Within r2SCAN meta-GGA, the H interstitial (H_i) in In2AlN3 in Cmc2_1 is found to have a V(host + one H atom) − V(host) of 10.6 Å3 and a Δμ_tot of the cell upon incorporation of a single H atom of 0.00 Bohr magnetons.

Within r2SCAN meta-GGA, the H interstitial (H_i) in CuGe12Si16P3 in P1 is found to have a V(host + one H atom) − V(host) of 8.2 Å3 and a Δμ_tot of the cell upon incorporation of a single H atom of 0.00 Bohr magnetons.

Interstitial H in InGaO2 in R-3m was studied in r2SCAN meta-GGA, where its V(host + one H atom) − V(host) equals 11.2 Å3 and its Δμ_tot of the cell upon incorporation of a single H atom equals 0.00 Bohr magnetons.

Within r2SCAN meta-GGA, the H interstitial (H_i) in Sn2GeSi in I-42d is found to have a V(host + one H atom) − V(host) of 3.5 Å3 and a Δμ_tot of the cell upon incorporation of a single H atom of 0.00 Bohr magnetons.